Computed values

| formula | case | method | remark | O 1s binding energy shift without final-state effects, relative to the O average in the defect-free film [eV] | change in the atom's initial-state O 1s binding energy on introducing the defect [eV] |
|---|---|---|---|---|---|
| amorphous In-Zn oxide (In:Zn = 2:1) | O atom (bonded to 3 In and 1 Zn; 2.97 Å from the defect) at an O vacancy holding one H (charge -1; as H on metal; the missing O was bonded to 4 In; nearest metals In at 1.7 Å, In at 2.4 Å, In at 2.5 Å, In at 2.5 Å and Zn at 2.8 Å) | r²SCAN | not checked against measurements; a learned potential made the glass; it may ionize in a larger cell; metals trap two of the electrons, and in HSE06 such forms are almost never as stable as charge +1; includes a lasting rearrangement of the glass; without the cell's charged background, about 0.2 eV higher per unit of positive charge; with the core hole its sign may differ | -0.22 | 0.01 |
| amorphous Ga-Zn oxide (Ga:Zn = 1:1) | O atom (bonded to 1 Ga and 2 Zn; 3.42 Å from the defect) at an O vacancy (charge +2; the missing O was bonded to 1 Ga and 3 Zn; nearest metals Ga at 2.2 Å, Zn at 2.7 Å, Zn at 2.8 Å, Zn at 2.8 Å and Zn at 3.1 Å) | r²SCAN | not checked against measurements; a learned potential made the glass; includes a lasting rearrangement of the glass; without the cell's charged background, about 0.2 eV higher per unit of positive charge; with the core hole its sign may differ | -0.32 | 0.30 |
| non-crystalline In-Ga oxide of metal composition In:Ga = 2:1 | O atom (bonded to 3 In and 1 Ga; 3.71 Å from the defect) at an O vacancy holding one H (charge -1; as H on metal; the missing O was bonded to 1 In and 2 Ga; nearest metals Ga at 1.7 Å, Ga at 1.9 Å, In at 1.9 Å, In at 3.2 Å and In at 3.3 Å) | r²SCAN | not checked against measurements; a learned potential made the glass; it may ionize in a larger cell; metals trap two of the electrons, and in HSE06 such forms are almost never as stable as charge +1; without the cell's charged background, about 0.2 eV higher per unit of positive charge; with the core hole its sign may differ | -0.29 | 0.12 |
| amorphous In-Zn oxide (In:Zn = 1:1) | O atom (bonded to 2 In and 2 Zn; 3.74 Å from the defect) at an O vacancy with one H 2.3 Å away (charge -1; as H on metal; the missing O was bonded to 1 In and 3 Zn; the metals nearest to the vacant site are In at 1.5 Å, Zn at 1.7 Å, Zn at 1.9 Å, Zn at 2.4 Å and Zn at 3.4 Å) | r²SCAN | not checked against measurements; a learned potential made the glass; it may ionize in a larger cell; metals trap two of the electrons, and in HSE06 such forms are almost never as stable as charge +1; without the cell's charged background, about 0.2 eV higher per unit of positive charge; with the core hole its sign may differ | 0.06 | -0.03 |
| amorphous 1:4:1 indium-gallium-zinc oxide | O atom (bonded to 2 Ga and 1 Zn; 3.15 Å from the defect) at an O vacancy holding one H (charge +1; as H on metal; the missing O was bonded to 3 Ga; nearest metals Ga at 1.8 Å, Ga at 2.0 Å, Ga at 2.5 Å, Ga at 3.4 Å and In at 3.6 Å) | r²SCAN | not checked against measurements; a learned potential made the glass; without the cell's charged background, about 0.2 eV higher per unit of positive charge; with the core hole its sign may differ | -0.33 | 0.18 |
| non-crystalline Ga-Zn oxide of metal composition Ga:Zn = 1:2 | O atom (bonded to 1 Ga and 2 Zn; to 1 Ga and 3 Zn without the defect; 2.65 Å from the defect) at an O vacancy (charge 0; the missing O was bonded to 3 Ga; nearest metals Ga at 1.4 Å, Ga at 1.7 Å, Ga at 2.4 Å, Zn at 3.4 Å and Zn at 3.7 Å) | r²SCAN | not checked against measurements; a learned potential made the glass; includes a lasting rearrangement of the glass; with the core hole its sign may differ | -0.31 | -0.32 |
| amorphous 1:1:2 indium-gallium-zinc oxide | O atom (bonded to 1 In, 1 Ga and 2 Zn; 3.03 Å from the defect) at an O vacancy (charge +2; the missing O was bonded to 4 In; nearest metals In at 2.3 Å, In at 2.4 Å, In at 2.4 Å, Zn at 2.8 Å and In at 3.3 Å) | r²SCAN | not checked against measurements; a learned potential made the glass; includes a lasting rearrangement of the glass; without the cell's charged background, about 0.2 eV higher per unit of positive charge; with the core hole its sign may differ | -0.07 | 0.19 |
| amorphous 4:1:1 indium-gallium-zinc oxide | O atom (of a hydroxyl; neighbours In at 2.15 Å (which has 6 O), In at 2.16 Å (5 O); H at 0.978 Å; 0.98 Å from the defect) at interstitial H (charge -1; as a hydroxyl; nearest metals In at 2.6 Å, In at 2.7 Å, In at 2.8 Å, Zn at 3.2 Å and In at 3.2 Å) | r²SCAN | not checked against measurements; a learned potential made the glass; it may ionize in a larger cell; metals trap two of the electrons, and in HSE06 such forms are almost never as stable as charge +1; without the cell's charged background, about 0.2 eV higher per unit of positive charge; with the core hole its sign may differ | 0.64 | 0.26 |
| amorphous InGaZnO4 with a low mass density of 5.53 g cm⁻³ | O atom (bonded to 1 In, 1 Ga and 1 Zn; 3.84 Å from the defect) at interstitial H (charge +1; as a hydroxyl; nearest metals Zn at 2.4 Å, Ga at 2.7 Å, Zn at 2.8 Å, Ga at 2.8 Å and Zn at 2.9 Å) | r²SCAN | not checked against measurements; a learned potential made the glass; without the cell's charged background, about 0.2 eV higher per unit of positive charge; with the core hole its sign may differ | 0.19 | 0.03 |
| amorphous In-Ga-Zn oxide (In:Ga:Zn = 3:2:1) | O atom (bonded to 3 In and 1 Zn; 3.87 Å from the defect) at an O vacancy holding one H (charge -1; as H on metal; the missing O was bonded to 2 In, 1 Ga and 1 Zn; nearest metals Ga at 1.6 Å, In at 2.1 Å, In at 2.2 Å, Zn at 2.9 Å and Zn at 3.0 Å) | r²SCAN | not checked against measurements; a learned potential made the glass; it may ionize in a larger cell; metals trap two of the electrons, and in HSE06 such forms are almost never as stable as charge +1; without the cell's charged background, about 0.2 eV higher per unit of positive charge; with the core hole its sign may differ | -0.62 | -0.06 |
| amorphous 2:1:1 indium-gallium-zinc oxide | O atom (bonded to 1 In, 1 Ga and 2 Zn; 3.56 Å from the defect) at an O vacancy holding one H (charge -1; as H on metal; the missing O was bonded to 1 In and 2 Ga; nearest metals Ga at 1.9 Å, Ga at 2.0 Å, In at 2.3 Å, In at 3.0 Å and Zn at 3.5 Å) | r²SCAN | not checked against measurements; a learned potential made the glass; it may ionize in a larger cell; metals trap two of the electrons, and in HSE06 such forms are almost never as stable as charge +1; without the cell's charged background, about 0.2 eV higher per unit of positive charge; with the core hole its sign may differ | 0.03 | -0.16 |
| amorphous 2:3:1 indium-gallium-zinc oxide | O atom (bonded to 2 In and 1 Ga; 2.47 Å from the defect) at interstitial H (charge -1; as H on metal; nearest metals Zn at 1.7 Å, Ga at 2.0 Å, In at 2.2 Å, In at 2.3 Å and Zn at 2.9 Å) | r²SCAN | not checked against measurements; a learned potential made the glass; usually not the lowest form at this charge; without the cell's charged background, about 0.2 eV higher per unit of positive charge; with the core hole its sign may differ | -0.57 | -0.11 |
| Ga2O3 in the amorphous phase | O atom (bonded to 3 Ga; 2.73 Å from the defect) at an O vacancy holding two H (charge 0; as two H on metals; the missing O was bonded to 3 Ga; nearest metals Ga at 1.7 Å, Ga at 2.1 Å, Ga at 2.9 Å, Ga at 3.2 Å and Ga at 3.5 Å) | r²SCAN | not checked against measurements; a learned potential made the glass; with the core hole its sign may differ | 0.27 | 0.35 |
| amorphous In-Ga-Zn oxide (In:Ga:Zn = 1:2:1) | O atom (neighbours Ga at 1.81 Å (which has 5 O), Zn at 1.93 Å (4 O), In at 2.15 Å (5 O); 2.72 Å from the defect) at an O vacancy holding two H (charge 0; as two H on metals; the missing O was bonded to 2 In, 1 Ga and 1 Zn; nearest metals Zn at 2.1 Å, In at 2.2 Å, Ga at 2.3 Å, In at 2.4 Å and In at 3.3 Å) | r²SCAN | not checked against measurements; a learned potential made the glass; with the core hole its sign may differ | -0.54 | -0.27 |
| amorphous In-Ga oxide (In:Ga = 3:1) | O atom (bonded to 2 In and 2 Ga; 3.31 Å from the defect) at an O vacancy (charge 0; the missing O was bonded to 2 In and 1 Ga; nearest metals In at 1.9 Å, In at 2.1 Å, Ga at 2.1 Å, In at 3.4 Å and In at 3.5 Å) | r²SCAN | not checked against measurements; a learned potential made the glass; it may ionize in a larger cell; with the core hole its sign may differ | 0.50 | 0.00 |
| non-crystalline In-Zn oxide of metal composition In:Zn = 1:2 | O atom (bonded to 2 In and 2 Zn; 3.10 Å from the defect) at interstitial H (charge +1; as a hydroxyl; nearest metals Zn at 2.5 Å, Zn at 2.6 Å, Zn at 2.6 Å, Zn at 2.7 Å and Zn at 2.9 Å) | r²SCAN | not checked against measurements; a learned potential made the glass; without the cell's charged background, about 0.2 eV higher per unit of positive charge; with the core hole its sign may differ | 0.18 | 0.09 |